## GaSbF6 (space group C2/m)
DFT (r2SCAN) results
Eg (r2SCAN, no SOC): 4.12 eV

## monoclinic Cs₃YP₂O₈ (space group P2₁)
DFT (r2SCAN) results
Eg (r2SCAN, no SOC): 5.28 eV